According to r2SCAN+rVV10, a 4-atom Co nanocluster on the clean surface of hexagonal La₂O₃, (0001) orientation (lowest-energy flat-lying configuration) has a min. d(Co–Co), intracluster of 2.23 Å, a shortest bond length to surface O of 1.90 Å, a qB(cluster) of 0.33 e, a ms of the cluster (Hirshfeld, net) of 8.0 μ_B and an E_adh (vs. isolated cluster at its as-adsorbed geometry, positive if bound) of 4.79 eV.